ZrPtSi2 (Cmcm), As substituting for Si (3-fold site), 1 in 36; DFT (PBEsol); substitution energy E_sub 0.88 eV
barium copper silver oxide (BaCuAgO2) (C2/c); HSE06 hybrid DFT (remark: doubtful: it includes the strain energy of another functional's geometry); energy relative to the composition-weighted average of BaCu2O2 and BaAg2O2 in their I41/amd forms -8.664 meV per atom